Calculated properties

With HSE06 hybrid DFT, we obtain for indium at the aluminum position (In_Al) in wurtzite AlN [P63mc, hexagonal] (charge state q = 0) an In–N interatomic distance (3 closest N neighbours) of 2.08 Å, an In–N bond-stretching force constant (3 nearest N neighbours) of 11.3 eV/Å², a 4th shortest In–N interatomic distance of 2.11 Å and an In–N stretching force constant for the 4th nearest N atom of 9.4 eV/Å².